Calculated properties

Compound  Space group  Method  Total magnetic moment per atom [Bohr magnetons per atom]
Cd1 Cl6 Tc1  P-31m  r²SCAN+rVV10  0.0
Co1 Mo1 Ti4  Cmmm  DFT (r2SCAN)  0.5